Simulation summary

## SiC(CH3)(NCH3)2 adsorbed on Ni(111)
rev-vdW-DF2 results
remark: some starts fell apart, so it may be short-lived
shortest bond from adsorbate N to surface Ni: 1.93 Å
shortest bond from adsorbate Si to surface Ni: 2.17 Å
longest C-N bond length within the adsorbate: 1.50 Å
C-C bond length within the adsorbate: 1.53 Å
C-Si bond length within the adsorbate: 2.06 Å